Simulation summary

- cubic BaSnO3, initial space group Amm2: PBEsol lowest ω_opt(Γ) (< 0 if imaginary) 126.4 cm-1